{"formula": "Ni₃Ag₃Sn₂", "sg": "#25", "case": "-0.8% uniaxial strain along [001]", "xc": "DFT (PBE)", "unit-cell edge length a [Å]": 4.470, "b lattice parameter [Å]": 5.696, "unit-cell edge length c [Å]": 5.080, "volumetric mass density [g/cm^3]": 9.463, "mean nearest-neighbour (NN) spacing [Å]": 2.692, "shortest Ni nearest-neighbour distance [Å]": 2.629}